Simulation summary

Within GGA-PBEsol, YPdP (space group P6_3/mmc) (+1% isotropic strain within the (0001) plane) is found to have a volume of 18.4 Å³ per atom.
CaAuSb (space group P6_3mc) (uniaxial [1-100] strain of -1.2%) was studied in r²SCAN, where its lowest optical phonon at the zone centre (negative if imaginary) equals 46.45 cm⁻¹.
ordered Hg0.2Zn0.8S0.8Te0.2 (space group R3m) was studied in AM05 (remark: doubtful: the gap is so narrow that the bands may be crossed or inverted), where its calculated smallest direct gap equals 0.129 eV.
Bi2OS2 (space group Ibam) ([100]–[001] shear strain: +4.5%) was studied in GGA-PBEsol (remark: without LO-TO splitting), where its top optical phonon equals 440 cm⁻¹.
Ti4BO (space group P2/m) was studied in HSE, where its density of states within about 0.2 eV of the Fermi level equals 0.502 states/eV per atom, its shear modulus (Hill average) equals 69.45 GPa, its Young's modulus (Hill average) equals 181.8 GPa, its Poisson's ratio (Hill average) equals 0.309, its longitudinal speed of sound in a polycrystal equals 7.319 km/s and its transverse speed of sound in a polycrystal equals 3.850 km/s.
CaInO2Br (space group C2/m) was studied in r²SCAN (remark: without LO-TO splitting), where its top optical phonon equals 575 cm⁻¹.
Ag2PbSnS2Se2 (space group C2) was studied in PET-MAD-S 1.6 (machine-learned potential) (remark: without LO-TO splitting), where its top optical phonon equals 318 cm⁻¹.
In experiments on Pt (Fm-3m), the band gap is 0 eV (a metal, no gap). Within HSE, face-centered cubic platinum is found to have a calculated band gap of 0.00 eV.